Computed values

We ran r²SCAN+U on NiSiO₄ in C2/m and found that its energy of formation is -1.96 eV/atom.